Computed values

| Crystal | Space group | System | Theory | Result |
|---|---|---|---|---|
| cubic ZrFeNi4 | F-43m, cubic | substitutional platinum on the nickel site, 1 in every 16 substituted | HSEsol | density of electronic states g(E) within roughly 0.4 eV on either side of the Fermi level 0.441 states/eV per atom; DOS spin polarization near E_F -22.79 %; total magnetization of the cell 18.11 μ_B; largest on-site spin moment 3.453 μ_B |
| kagome KV3Sb5 | - | neutral vanadium vacancy, 27 atoms/cell | mBEEF | density of electronic states g(E) within roughly 0.4 eV on either side of the Fermi level 0.525 states/eV per atom |